Computed values

According to PET-MAD-S 1.6 (machine-learned potential), rock-salt HgS (Fm-3m) (remark: doubtful: it includes the strain energy of another functional's geometry) has a total-energy difference E − E_P3221 of 180.4 meV per atom.